Calculated properties

harmonic transition-state theory on r²SCAN+rVV10//rev-vdW-DF2 predicts that the decomposition of chemisorbed or physisorbed NH2NH to surface-bound NHNH and H on N/Ti-terminated TiN(100) (remark: the same calculation in rev-vdW-DF2 missed its lab check on barriers) has a log10 of the forward rate constant in s⁻¹ (200 °C) of 2.0, a log10 of the forward rate constant in s⁻¹ (300 °C) of 3.8, a log10 of the forward rate constant in s⁻¹ (400 °C) of 5.1 and a log10 of the backward rate constant in s⁻¹ (300 °C, per site at unit coverages) of 6.5.
harmonic transition-state theory on r²SCAN+rVV10//rev-vdW-DF2 gives the surface reaction cyclo[CCH2CH2CH(O)CHCH2CH2CH](ads) → cyclo[CCH(O)CH2CH2CCHCH2CH2](ads) + H(ads) on Rh(211) (remark: the same calculation in rev-vdW-DF2 missed its lab check on barriers; the slab's lower magnetic state isn't used) a log10 of the forward rate constant in s⁻¹ (200 °C) of 12.1, a log10 of the forward rate constant in s⁻¹ (300 °C) of 12.3, a log10 of the forward rate constant in s⁻¹ (400 °C) of 12.5 and a log10 of the backward rate constant in s⁻¹ (300 °C, per site at unit coverages) of 6.5.